- ordered CaHg$_{0.5}$Cd$_{0.5}$S$_{2}$(102) slab (space group I-42m): r²SCAN+rVV10 surface energy σ 0.5 J/m²
- TlNbO4 (space group C2/c): DFT-r2SCAN bulk elastic modulus 123 GPa
- CdCu$_{2}$GeTeSe$_{3}$(100) slab (space group Cm): r²SCAN+rVV10 (remark: may be polar) surface energy σ 0.6 J/m²
- glaserite-type Na$_{3}$FeP$_{2}$O$_{8}$: Boltzmann equation in r²SCAN+U (remark: without scattering by spins) lattice thermal conductivity anisotropy κ$_{max}$/κ$_{min}$ at room temperature (r2SCAN+U, BTE) 1.39, minimum over directions of the lattice thermal conductivity κ$_{l}$ at room temperature from Boltzmann transport using r2SCAN with a Hubbard U correction 1.53 W m⁻¹ K⁻¹, r2SCAN+U direction-averaged lattice thermal conductivity κ$_{L}$ at room temperature 1.85 W m⁻¹ K⁻¹
- LiSn4Se5 (space group I4/m): r²SCAN+rVV10 lowest principal plasma energy 2.94 eV, second-largest principal plasma energy ħω_p as a fraction of the largest 0.71, planar-surface α$_{s}$ 51 %, light transmittance τ$_{v}$ of a layer of thickness 10 nm under daylight illumination 15 %, −ε$_{1}$/ε$_{2}$ at 633 nm 0.00, reflectivity at 633 nm 53 %
- CdCuAgGeSe$_{4}$(103) slab (space group I-4): DFT-r2SCAN surface energy σ 0.4 J/m²
- chromium aluminum carbide MAX phase (space group P6$_{3}$/mmc): DFT-r2SCAN planar-surface α$_{s}$ 50 %, light transmittance τ$_{v}$ of a layer of thickness 10 nm under daylight illumination 26 %, −ε$_{1}$/ε$_{2}$ at 633 nm 0.00, reflectivity at 633 nm 48 %, mean interband contribution to Im ε between 800 and 2500 nm 23.8, average C$_{abs}$/V of a small sphere in water (λ = 700–1350 nm) 4.86 μm² per μm³
- Zn2Al2O5 (space group R3m): DFT-r2SCAN maximum directional lattice thermal conductivity at room temperature from the Boltzmann transport equation with r2SCAN 18.14 W m⁻¹ K⁻¹
- InSb$_{3}$Se$_{6}$ (space group P2$_{1}$/m): r²SCAN+rVV10 rigidity modulus 17 GPa, E 42 GPa
- In$_{5}$NaS$_{8}$ (space group F-43m): r²SCAN+rVV10 theoretical density 4.36 g/cm³, energy relative to competing phases 27 meV/atom, atomisation energy per atom 3.63 eV atom⁻¹
- trigonal GST-147: r²SCAN+rVV10 theoretical density 6.35 g/cm³, atomisation energy per atom 2.85 eV atom⁻¹ [experimental value: density 6.503 g/cm³ (trigonal, calculated from lattice parameters)]
- calcium ferrite (space group Pnma): r²SCAN+U net magnetic moment μ 0.0 μB per atom